Computed values

Crystal; Symmetry; experimental value; Functional; Result
Ag8SnSe6; Pmn21; a = 11.07 Å (β', 298 K, on the paper's own axes); DFT (PBEsol); "lattice constant a 7.972 Å; lattice constant b 7.676 Å; lattice constant c 10.854 Å"
A15 V3Ga; Pm-3n; -; r2SCAN+D4; volume 14 Å³ per atom
double perovskite barium nickel tungstate; -; -; r2SCAN+rVV10, corrected for spin-orbit coupling; formation energy -2.7 eV per atom
cubic AlHfAu2; Fm-3m; -; PET-OMATPES (a learned potential that was trained on r2SCAN), at its own relaxed structure and not DFT's; formation energy -0.5 eV per atom